DFT results

compound  system  method  remark  result
the reaction CHCCHO* → CHCCH* + O* on Cu(111)  -  rev-vdW-DF2  not checked against measurements  surface reaction energy ΔE, each adsorbate in its own cell 0.74 eV
surface reaction C2H4(ads) + O(ads) → CH2CH(ads) + OH(ads) on Ru(10-11)  -  rev-vdW-DF2  not checked against measurements  surface reaction energy ΔE, each adsorbate in its own cell 0.31 eV
transfer of CH2CHCH2 from adsorbed Rh(CH2CHCH2) to the Rh(211) surface, leaving a Rh adatom  -  rev-vdW-DF2  this method puts whole depositions too far uphill  surface reaction energy ΔE, each adsorbate in its own cell -0.13 eV
β-Si3N4(0001) with 6.0 OH and 6.0 NH per nm², carrying the product of O-H* + Ru(EtCp)2 → O-Ru(EtCp)* + EtCpH  reaction Ru(EtCp)* + H2 → RuH* + EtCpH, A = 1.50 nm² per cell  rev-vdW-DF2//r²SCAN+rVV10  not checked against measurements; the slab has a lower form  reaction energy from the separated reactants to the adsorbed products 0.13 eV; reaction energy between isolated reactants and isolated products, surface annealed 3.52 eV